OH-terminated α-cristobalite SiO2(101) with 4.9 single Si-OH groups per nm², band of the bend of OH bonded to Si (mixed with the Si-O stretch of OH bonded to Si; motion of the slab's own bonds; the 3rd highest in wavenumber of 3 such; one mode per cell) at the reacting site after the step Hf-O-H* + ZnEt2 → Hf-O-ZnEt* + C2H6 (earlier: HfCl4 binds at O-H and loses Cl as HCl, then H2O replaces the grafted group's Cl with OH, releasing HCl (three times)), supercell cross-section 1.6 nm² by r2SCAN+rVV10 (remark: not checked against measurements; the product may have lower forms) => infrared intensity (per cell, field normal to the surface) 56 km/mol
Ti2AlN (P63/mmc), vacancy-assisted silver migration, substituting for Al, as a complex with a vacant Al site by PBEsol on r2SCAN geometries (remark: not checked against measurements; activation energies built on it missed their lab check) => migration barrier (within the (001) plane) 0.77 eV, top of the highest hop in which the guest moves (above the lowest guest-vacancy pair) 0.67 eV
surface-hydroxylated α-Al2O3(0001) with bridge-bonded OH at an areal density of 15.3 nm⁻², band of the bend of OH bonded to two Al (the 3rd highest in wavenumber of 7 such; one mode per cell) at the reacting site before the step O-H* + (O)2MoF4* → (O)3MoF3* + HF (earlier: MoF6 binds at O-H and loses F as HF, then the grafted group loses F as HF to another O-H), supercell cross-section 1.4 nm² by DFT (PBEsol) (remark: such values missed their lab check in r2SCAN+rVV10) => harmonic wavenumber 871 cm-1
glassy InGaZnO4, Zn atom (neighbours O at 1.93, 2.04 and 2.04 Å; H at 1.69 Å; nearest metal Zn at 2.70 Å; 1.69 Å from the defect) at an O vacancy holding one H (charge 0; as H on metal; the missing O was bonded to 1 Ga and 3 Zn; nearest metals Zn at 1.7 Å, Zn at 1.9 Å, Ga at 2.1 Å, Zn at 2.2 Å and In at 3.4 Å) by DFT (r2SCAN) (remark: a learned potential made the glass; it may ionize in a larger cell; this form is never the stable one in HSE06) => net s spin on the atom (in its PAW sphere) -0.004 electrons, net p spin on the atom (in its PAW sphere) 0.014 electrons, net d spin on the atom (in its PAW sphere) 0.029 electrons